Computed values

When tetragonal Ti2Pt9Ge [P4/mmm] is calculated with HSE06 hybrid DFT (remark: doubtful: the average over energy may be far from the value at the Fermi level itself, and can even change the other way), the electronic density of states near the Fermi level (within about 0.4 eV) is 0.265 states/eV per atom.

When orthorhombic Fe3RuAl12 [Amm2] is calculated with B1WC (remark: doubtful: it includes the strain energy of another functional's geometry), the mixing energy relative to FeAl3 and RuAl3 in the P42/mnm structure is 3.678 meV atom⁻¹.

We ran HSE06 hybrid DFT on a neutral vacancy on the phosphorus sublattice (next to 3 Al and 1 In) in orthorhombic InAl5P6 [C222] (vs. pure elements, 24 atoms/cell) (remark: doubtful: it includes the strain energy of another functional's geometry) and found that its energy of formation is 4.00 eV.

We ran DFT (PBEsol) on monoclinic ScAlGe [C2/m] (remark: without LO-TO splitting) and found that its maximum zone-center phonon frequency (no LO-TO splitting) is 323 1/cm.